DFT results

Q: What does SCAN give for MgRuCoSi [F-43m]?
A: The enthalpy of formation is -0.37 eV atom⁻¹.

Task: estimate the hybrid DFT (HSE06) result for LaGaSiN [P4/nmm].
Answer: enthalpy of formation -0.67 eV atom⁻¹